We ran PBE on Hf3O8Zr in Pmm2 (-0.8% biaxial strain in the (001) plane) and found that its energy relative to the unstrained cell is 2.775 meV/atom and its mean in-plane stress, positive in tension is -4.586 GPa.
When Lu2Si2O7 in C2/m (+3% biaxial strain in the (001) plane) is calculated with SevenNet-l3i5 (machine-learned potential), the energy relative to the unstrained cell is 14.93 meV/atom and the mean in-plane stress, positive in tension is 6.140 GPa.
We ran PBEsol on Zn2SSe in P-4m2 (-1.6% biaxial strain in the (001) plane) and found that its energy relative to the unstrained cell is 3.105 meV/atom and its mean in-plane stress, positive in tension is -1.429 GPa.
When lead oxalate in P-1 (-1% biaxial strain in the (001) plane) is calculated with rev-vdW-DF2, the energy relative to the unstrained cell is 0.640 meV/atom and the mean in-plane stress, positive in tension is -0.564 GPa.
We ran WC on barium disulfide in C2/c (+3% biaxial strain in the (001) plane, other dimensions held) and found that its energy relative to the unstrained cell is 13.39 meV/atom and its mean in-plane stress, positive in tension is 2.340 GPa.
When GeO4Sn in Cmmm (-1% biaxial strain in the (001) plane) is calculated with rigid-ion Morse (force field), the energy relative to the unstrained cell is 3.242 meV/atom and the mean in-plane stress, positive in tension is -4.949 GPa.
We ran PET-OMAD-S+D3(BJ) (machine-learned potential) on Mo2S3Te in P3m1 (+3% uniaxial strain along [0001]) and found that its energy relative to the unstrained cell is 4.003 meV/atom and its uniaxial stress, positive in tension is 2.305 GPa.
When BiGeSbTe4 in R3m (-2% biaxial strain in the (0001) plane) is calculated with PBEsol, the energy relative to the unstrained cell is 3.846 meV/atom and the mean in-plane stress, positive in tension is -0.840 GPa.
We ran MACE-MPA-0 (machine-learned potential) on CrO2Pd in C2/m (+1.5% uniaxial strain along [010]) and found that its energy relative to the unstrained cell is 1.438 meV/atom and its uniaxial stress, positive in tension is 2.544 GPa.
We ran rVV10 on As2Ge2Te5 in P-3m1 (-1.2% biaxial strain in the (0001) plane) and found that its energy relative to the unstrained cell is 2.160 meV/atom and its mean in-plane stress, positive in tension is -1.018 GPa.
When alpha-quartz silica in P3_221 (+1% biaxial strain in the (0001) plane) is calculated with PET-OMAD-S+D3(BJ) (machine-learned potential), the energy relative to the unstrained cell is 0.618 meV/atom and the mean in-plane stress, positive in tension is 0.794 GPa.
We ran SevenNet-l3i5 (machine-learned potential) on CaO3Ta in Pm-3m (+0.75% uniaxial strain along [110]) and found that its energy relative to the unstrained cell is 0.176 meV/atom and its uniaxial stress, positive in tension is 0.589 GPa.
When Cd4SSe2Te in Pm (+0.75% biaxial strain in the (010) plane) is calculated with PBEsol, the energy relative to the unstrained cell is 0.674 meV/atom and the mean in-plane stress, positive in tension is 0.521 GPa.
When Sc3InN4 in R-3m (+2.4% uniaxial strain along [0001], other dimensions held) is calculated with PET-OMat-S (machine-learned potential), the energy relative to the unstrained cell is 7.656 meV/atom and the uniaxial stress, positive in tension is 8.544 GPa.
When 4H-silicon carbide (-1.6% biaxial strain in the (0001) plane) is calculated with PET-OMat-S+D3(BJ) (machine-learned potential), the energy relative to the unstrained cell is 10.28 meV/atom and the mean in-plane stress, positive in tension is -10.28 GPa.
When CoCu in P3m1 (+1.5% biaxial strain in the (0001) plane) is calculated with MACE-MPA-0 (machine-learned potential), the energy relative to the unstrained cell is 5.589 meV/atom and the mean in-plane stress, positive in tension is 5.035 GPa.
When TiWO5 in Amm2 (+2.4% biaxial strain in the (001) plane, other dimensions held) is calculated with r²SCAN, the energy relative to the unstrained cell is 25.97 meV/atom and the mean in-plane stress, positive in tension is 12.95 GPa.
When In2N4ScY in Cm (+4.5% shear strain between [001] and [010]) is calculated with MACE-MPA-0 (machine-learned potential), the energy relative to the unstrained cell is 7.814 meV/atom and the shear stress is 4.221 GPa.
We ran r²SCAN on Si5Sn in P3m1 (+3.6% shear strain between [0001] and [11-20]) and found that its energy relative to the unstrained cell is 4.624 meV/atom and its shear stress is 1.843 GPa.
We ran GFN1-xTB (tight binding) on alpha-tin in Fd-3m (-1.6% uniaxial strain along [001]) and found that its energy relative to the unstrained cell is 0.921 meV/atom and its uniaxial stress, positive in tension is -0.527 GPa.
When Al6As2N3P in Cm (-4.5% uniaxial strain along [001], other dimensions held) is calculated with PBEsol, the energy relative to the unstrained cell is 17.65 meV/atom and the uniaxial stress, positive in tension is -8.309 GPa.
We ran rigid-ion Morse (force field) on Ge2O8SiSn in Immm (+4.5% uniaxial strain along [001]) and found that its energy relative to the unstrained cell is 20.29 meV/atom and its uniaxial stress, positive in tension is 14.01 GPa.
We ran PBEsol on Ge2PbSn in P-4m2 (-2% uniaxial strain along [001]) and found that its energy relative to the unstrained cell is 1.850 meV/atom and its uniaxial stress, positive in tension is -0.925 GPa.
When zirconium molybdate in P-3m1 (-0.75% biaxial strain in the (0001) plane) is calculated with PET-OMat-S+D3(BJ) (machine-learned potential), the energy relative to the unstrained cell is 0.611 meV/atom and the mean in-plane stress, positive in tension is -0.791 GPa.